Computed values

CaO, Ca migration by the vacancy mechanism, rock-salt, charge -2 by r2SCAN (remark: not checked against measurements) → migration barrier (one hop, over the shortest distance, 3.39 Å) 2.02 eV